Computed values

At the LAK on r2SCAN geometries level, an O atom (bonded to 2 In and 2 Zn; 3.80 Å from the defect) at an O vacancy holding one H (charge -1; as H on metal; the missing O was bonded to 3 In and 1 Zn; nearest metals Zn at 1.6 Å, In at 2.0 Å, In at 2.3 Å, In at 2.5 Å and Ga at 3.6 Å) in amorphous InGaZnO4 (remark: such values missed their lab check; a learned potential made the glass; metals trap two of the electrons, and in HSE06 such forms are almost never as stable as charge +1) shows a ¹⁷O NMR quadrupolar coupling parameter C_Q of -1.32 MHz.